With RPBE, we obtain for Mn substituting for Ni at the coincidence interface of NiAl(110) with N-terminated wurtzite AlN(000-1) (one solute atom per 0.93 nm², matched at 8:11 surface cells, rotated by 12.4°, AlN strained by 3.7% and -2.7%) (remark: the same calculation in r2SCAN missed its lab check; an idealized interface, with no sites tried inside the AlN; the conductor would break within itself first) a Rice-Wang change in work of separation per solute atom, solute on the NiAl fracture surface (negative if embrittling) of -0.26 eV.

Calculations on Be on C's site next to a vacancy of C in C (Fd-3m) (charge +1, spin 1/2, about Cs symmetry, nucleus: Be with 6 C at 1.95 to 2.07 Å, part of the defect, 2.03 Å from the atom with the most spin) with hybrid DFT (HSE06) (remark: may not be the lowest state of this charge) yield an isotropic ⁹Be HFCC a_iso of 4.33 MHz, a ⁹Be dipolar HFC constant A_dip (A∥ = A_iso + 2A_dip) of -3.16 MHz, a ⁹Be quadrupole coupling constant of 1.19 MHz, an asymmetry parameter η of 0.01, a ∫(ρ↑ − ρ↓) dV over the atom's Voronoi cell of 0.131 electrons and a PAW-sphere s spin population of the atom of -0.001 electrons.

With r2SCAN+rVV10, we obtain for 4-atom Zn cluster on the clean buckled-dimer Ge(100)-p(2×2) surface (lowest in energy among the heaped or upright isomers) a shortest Zn-Zn distance in the cluster of 2.38 Å, a d_min to surface Ge of 2.46 Å, an overall charge state of the cluster from Bader charge analysis of 0.74 e, a total Hirshfeld spin moment of the cluster of 0.0 Bohr magnetons and a cluster–substrate binding energy excluding the relaxation of the detached cluster (positive = bound) of 4.94 eV.

With DFT (r2SCAN), we obtain for an H atom (neighbours Ga at 1.57 Å (which has 3 O), Zn at 1.95 Å (4 O); nearest O at 2.36 and 2.57 Å) at an O vacancy with one H 3.3 Å away (charge 0; as H on metal; the missing O was bonded to 1 Ga and 3 Zn; the metals nearest to the vacant site are Ga at 1.7 Å, In at 1.9 Å, Zn at 2.2 Å, Ga at 3.3 Å and In at 3.8 Å) in a-InGaZnO (In:Ga:Zn = 3:2:1) (remark: not checked against measurements; a learned potential made the glass; this form is never the stable one in HSE06) an A_iso(¹H) of 7.3 MHz, a smallest-magnitude principal value of the ¹H hyperfine tensor of 6.0 MHz, a ¹H hyperfine interaction along the principal axis of second-strongest coupling of 6.3 MHz and a largest-magnitude principal value of the ¹H hyperfine tensor of 9.7 MHz.

Calculations on Al-for-Si substitution at the CSL interface of tetragonal MoSi2(110) and WC-type TaN(0001) (Ta-terminated) (one impurity atom per 0.71 nm², near-coincidence match of 4:9 surface cells, in-plane rotation 0.1°, misfit accommodated by straining TaN 2.8% and 2.5%) with RPBE (remark: not checked against measurements; an idealized interface, with no sites tried inside the TaN) yield an energy of the solute at its most stable segregation site minus that on a substitutional site in bulk MoSi2 of -0.24 eV.

Calculations on near-interface O_C in SiO2/4H-SiC (polar faces) (0.5 Å from the SiO2/4H-SiC(0001) interface (Si face, interface 1), on the SiC side, site bonded to 4 Si) with DFT (r2SCAN) (remark: one site in one model; shallow levels aren't counted; its depth differs with its charge) yield a favoured charge state with the Fermi energy at the 4H-SiC VBM of 2 e and an equilibrium defect charge with EF aligned to the bottom of the conduction band of 4H-SiC of 0.00 e.

With hybrid DFT (HSE06), we obtain for Zn_Hf defect near the interface between amorphous HfO2 and the amorphous InGa3Zn2O8 beneath it (a-HfO2 side, 1.0 Å from interface 1, site with 5 O nearest neighbors) (remark: one site in one model; this method missed its lab check) an isotropic O-17 hyperfine coupling constant of the atom with the largest spin density, charge state +1 of -45.7 MHz.

With hybrid DFT (HSE06), we obtain for an N vacancy with added OH near the interface of Si3N4 on the polar faces of GaN (Si3N4/GaN interface 1, gallium-polar (0001) orientation of the GaN, 1.4 Å into the GaN) (remark: one site in one model; the passivant doesn't stay bonded at the defect) a total spin magnetization in charge state 0 of 0.00 Bohr magnetons.

Calculations on the reaction Te-O + H2O → Te-OH + H-O of one molecule with one Te-O bond in amorphous TeO2 (at one 2.13 Å bond picked for a low transition state, with the attacked Te bonded to 4 O, and the leaving O to 2 Te at an angle of 112° to the bond) with PBE0-D3(BJ) on r2SCAN+rVV10 geometries (remark: the same calculation in r2SCAN+rVV10 missed its lab check on reaction energies; a learned potential made the glass) yield an overall reaction energy from the free gas molecule and guest-free glass to the product (negative if downhill) of -0.58 eV.

Calculations on the reaction SiH3CH3* → CH3* + SiH3* on Si-terminated PtSi(011) (axes b < a < c) precovered with 17.7 Pt per nm² (simulation cell of 1.58 nm² in the surface plane) with harmonic transition-state theory on rev-vdW-DF2 (remark: this method missed its lab check on clean surfaces' barriers; only an estimate, as no saddle converged) yield a log10 of the probability of reaction per surface impingement from the gas at 300 °C of -5.4.

Calculations on CCCHCHO* → CCCHCO* + H* on Rh(100) with harmonic transition-state theory on RPBE//rev-vdW-DF2 yield a 200 °C forward rate constant, log10(k/s⁻¹) of 7.5, a 300 °C forward rate constant, log10(k/s⁻¹) of 8.5, a 400 °C forward rate constant, log10(k/s⁻¹) of 9.3 and a 300 °C reverse rate constant per site at unit coverages, log10(k/s⁻¹) of 5.9.

Calculations on a C atom (bonded to O and S, and to O of the surface) of intact adsorbed COS on clean (0001) face of Al2O3 in the alpha phase (adsorbate coverage of 0.73 per nm²) with PBEsol ΔSCF on r2SCAN+rVV10 geometries (remark: its lab check passed, but had no case like this; less sure, as electrons probably drifted into a level that the hole pulls down) yield a C 1s core-level binding energy (CLBE, from the surface's pre-adsorption vacuum level, aligned to one measured peak) of 294.33 eV.

With optB86b-vdW on r2SCAN geometries, we obtain for La substituting for Al in Al3Ru2 (I4/mmm, no. 139) (most favorable crystallographically distinct site, rich conditions limited only by the pure elements or spontaneous vacancies, no other intermetallics or compounds included) (remark: not checked against measurements) a dissolution energy of La from bulk La (Ru-rich) of 1.86 eV and a dissolution energy of La from bulk La (Al-rich) of 2.97 eV.

Calculations on vacancy-assisted Ca migration in MoSi2 (I4/mmm, no. 139) (substitutional on the Si site, paired with V_Si) with optB86b-vdW on r2SCAN geometries (remark: the same calculation in r2SCAN missed its lab check; may not be converged with the cell's size) yield an activation energy of diffusion at a fixed vacancy concentration of 0.31 eV.

Calculations on Si-Si bond oxidation by peracetic acid in water (Si cluster model Si(OH)3-SiH(SiH3)2) (explicit solvation by 3 extra waters, 1 molar etchant, oxidation in more than one elementary step) with r2SCAN-D4/SMD//B3LYP-D4 (remark: this method missed its lab check; the change with temperature is unreliable) yield a log10 k (Eyring, per bond, k in s⁻¹, 80 °C, 1 M etchant) of 2.4.

Calculations on N2H4* + F* → NH2NH* + HF* over Mo(321) at an F precoverage of 10.8 per nm² (simulation cell of 1.11 nm² in the surface plane) with RPBE//rev-vdW-DF2 (remark: not checked against measurements; the layer rearranges into a higher form than its reference, and a lower one may exist) yield an energy of reaction with all species adsorbed separately of 0.23 eV.

With PBEsol on r2SCAN geometries, we obtain for one impact of a neutral 25 eV Ar atom on (100)-oriented Si0.5Ge0.5 (2×1 surface reconstruction, termination of 1 H/dimer atom) (incident along the surface normal, aim point 0.1 Å from the topmost Si, trajectory 0.50 Å from H (1.4 Å above the top) and 0.10 Å from a top Si, T = 0 K) (remark: not checked against measurements; a longer run might end differently; not converged with the k-mesh; one trajectory, not a mean) a ΔE from the pre-impact slab and free projectile to the relaxed slab and everything that left it, at rest of 5.71 eV.

With PBE0-D3(BJ)//ωB97X-D3(BJ), we obtain for the gas-phase dissociative ionization e⁻ + Cu(nacnac)(N2) → Cu(N2)⁺ + nacnac + 2 e⁻ (nacnac: N,N'-dimethyl-2,4-pentanediiminato) (remark: not checked against measurements) a thermochemical reaction threshold ΔE(0 K) of 10.90 eV.

With PBEsol on HSE06 geometries, we obtain for the complex formed by N substituting for O and N substituting for O in cubic Y2O3 (Ia-3, no. 206) (charge +1, spin 1/2, about C2 symmetry, nucleus: O with 4 Y at 2.23 to 2.34 Å, 4.63 Å from the atom with the most spin, mean of 4 alike) a Fermi contact hyperfine coupling a_iso of ¹⁷O of -2.78 MHz, an anisotropic ¹⁷O hyperfine coupling constant b (A∥ = a + 2b) of -0.98 MHz, a ¹⁷O nuclear quadrupole coupling e²Qq/h of -0.82 MHz and a ∫(ρ↑ − ρ↓) dV over the atom's Voronoi cell of 0.006 electrons.

Calculations on Cl on O's site next to N on O's site in monoclinic ZrO2 (P21/c) (charge +1, spin 1/2, on the O site with 3 Zr at a mean 2.09 Å and the O site with 3 Zr at a mean 2.09 Å, about C1 symmetry, nucleus: Zr with 5 O at 2.05 to 2.19 Å, 1 N at 2.23 Å and 1 Cl at 2.45 Å, 2.23 Å from the atom with the most spin) with hybrid DFT (HSE06) (remark: this charge is never the stable one) yield a quadrupole interaction constant eQV_zz/h for zirconium-91 of -31.2 MHz, an asymmetry parameter η of 0.86, a ∫(ρ↑ − ρ↓) dV over the atom's Voronoi cell of -0.011 electrons, a PAW-sphere s spin population of the atom of -0.003 electrons, a Np↑ − Np↓ in the atom's PAW sphere of -0.001 electrons and a d contribution to the site's PAW-sphere spin magnetisation of -0.010 electrons.

With DD-PBE0 on HSE06 geometries, we obtain for the complex formed by H at an interstitial site and Ti substituting for Hf in HfO2 (Pca2_1, no. 29) (charge -3, spin 1, about C1 symmetry, nucleus: Ti with 7 O at 2.18 to 2.41 Å, part of the defect and with the most spin) (remark: not checked against measurements; the electron may be partly the host's own; the sign means little, as η is near 1) a CQ(⁴⁷Ti) of -26.1 MHz.

With r2SCAN+rVV10, we obtain for the reaction N(surface) + O2(g) → 2 O(surface) + 1/2 N2(g) on initially bare cubic TaN(100), after replacing 10.4 N per nm² by 2 O each (lateral cell area of 0.77 nm²) (remark: not checked against measurements; a rebuilt layer, which a real surface needn't reach; r2SCAN+rVV10's magnetism here may be an artefact; the slab may be too thin; the starting surface has a lower form) a mean reaction energy between zero coverage and this coverage of -6.72 eV.

With HSE06 on r2SCAN geometries, we obtain for an O atom (bonded to 3 In; 3.86 Å from the defect) at an O vacancy holding one H (charge -1; as H on metal; the missing O was bonded to 4 In; nearest metals In at 2.0 Å, In at 2.2 Å, In at 2.4 Å, In at 2.6 Å and Ga at 3.4 Å) in amorphous InGaO_x (In/Ga = 2/1) (remark: such values missed their lab check; a learned potential made the glass; it may ionize in a larger cell; metals trap two of the electrons, and in HSE06 such forms are almost never as stable as charge +1; includes a lasting rearrangement of the glass) a C_Q(¹⁷O) of 4.28 MHz.

With B3LYP-D4/C-PCM, we obtain for the fourth transition state in the aqueous cleavage of the Ti-N bond of Ti(NH2)3-NHTi(NH2)3 (a cluster model of a nitrogen-rich nitride of Ti) by HO2⁻ (keeping its O-O bond) (3 further explicit waters, etchant at 1 mol/L, a path on which the metal first binds the new group; at this point: Ti-N breaks) a Ti-N bond distance (bond to the leaving group) of 3.411 Å and a modulus of the imaginary frequency ωi of 61 1/cm.

Calculations on a Ge vacancy near the pseudomorphic Si0.5Ge0.5/Si(001) interface (z = 3.5 Å into Si0.5Ge0.5, with z = 0 at interface 1) with DFT (r2SCAN) (remark: one site in one model; the same calculation in HSE06 missed its lab check) yield an ε(-1/-2) − E_VBM, Si0.5Ge0.5 of 0.20 eV.

Calculations on the transition state of the gas-phase ligand exchange Ni(tmeda)Cl2 + SiH(CH3)3 → NiH(tmeda)Cl + SiCl(CH3)3 (triplet path; tmeda: tetramethylethylenediamine) with ωB97X-D3(BJ) yield a breaking Ni–Cl bond length of 2.41 Å, a Mayer bond order for the Ni-Cl bond being cleaved of 0.43, a breaking Si–H bond length of 1.68 Å, a Mayer bond order for the Si-H bond being cleaved of 0.48, a Ni-H distance (forming bond) of 1.64 Å and a Mayer bond index for the forming Ni-H bond of 0.44.

Calculations on an ordered substitutional alloy with Al occupying 1/16 of the W sites in W (Im-3m, no. 229) (charge-neutral W15Al cell with Pm-3m symmetry, uniaxial tensile loading along [100], all other stress components relaxed to zero) with DFT (r2SCAN) yield a transverse strain perpendicular to the loading direction and to [010] at 15% tensile strain of -4.6 % and a transverse strain perpendicular to the loading direction and to [010] at 17.5% tensile strain of -5.6 %.

Calculations on the band of the symmetric N-H stretch of weakly hydrogen-bonded NH2 bonded to Si (2 modes per cell) at the reacting site after the step N-MoF5* + NH3 → N-MoF4(NH2)* + HF (earlier: MoF6 binds at N-H and loses F as HF; one surface proton had also moved) on β-Si3N4(0001) with 6.0 NH2/nm² and 6.0 NH/nm² (lateral cell size 1.5 nm²) with DFT-PBEsol (remark: the product may have lower forms) yield a bond length averaged over the stretching bonds of 1.022 Å.

With r2SCAN with semicore states, we obtain for an O atom (bonded to 3 In and 1 Zn at 2.11 to 2.21 Å) in amorphous In-Ga-Zn oxide (In:Ga:Zn = 4:1:1) (defect-free, quenched sample 7) (remark: such values missed their lab check; a learned potential made the glass) a C_Q(¹⁷O) of 2.57 MHz.

With BEEF-vdW on rescaled rev-vdW-DF2 geometries, we obtain for H migration toward the surface in a ferromagnetic Co(0001) slab (H coverage 14.7 nm⁻² (7 per cell), least strongly bound atom, lowest-energy site at depth 2.15–4.3 Å → lowest-energy subsurface site at depth ≤ 2.15 Å, others stay on the surface) (remark: not checked against measurements) an overall energy barrier without zero-point correction of 0.60 eV.

Calculations on the complex formed by a native C interstitial and Ti substituting for Si in 4H-SiC (lowest-energy configuration for each charge state) with DD-r2SCAN (remark: not checked against measurements) yield a transition level ε(2+/0) measured from the VBM of 1.16 eV, a pressure coefficient of ε(+2/0) − EV of 3 meV/GPa and a linear pressure coefficient of E_CBM − ε(+2/0) of 0 meV/GPa.

Calculations on the reaction O-SiH2(SiH3)* + H2O → O-SiH2(OH)* + SiH4 (co-reactant's ligand exchange; following O-H* + Si3H8 → O-SiH2(SiH3)* + SiH4; the grafted Si is bonded to one O of the surface) on OH-terminated α-cristobalite SiO2(101) with 4.9 OH nm⁻² as single silanols (periodic cell with a 1.63 nm² cross section) with HSE06-D3(BJ)//r2SCAN+rVV10 with a ωB97M-V cluster correction (remark: r2SCAN+rVV10 missed its lab check on barriers) yield an E_act (adsorbed reactants → TS) of 1.58 eV, a ΔE‡ relative to separated reactants of 0.87 eV and an activation barrier for the reverse reaction, starting from the adsorbed products of 2.63 eV.